With HSE06-D3(BJ)//r2SCAN+rVV10 with a ωB97M-V cluster correction, we obtain for the reaction O-AlEt2* + H2O2 → O-AlEt(OOH)* + C2H6 (co-reactant's ligand exchange; following O-H* + AlEt3 → O-AlEt2* + C2H6; the grafted Al is bonded to one O and one OH of the surface) on hydroxylated α-cristobalite SiO2(101) (single silanols, 4.9 OH/nm²) (cell area 1.63 nm²) (remark: not checked against measurements; includes a rearrangement of the surface) an adsorption energy before reaction (negative if bound) of -0.86 eV.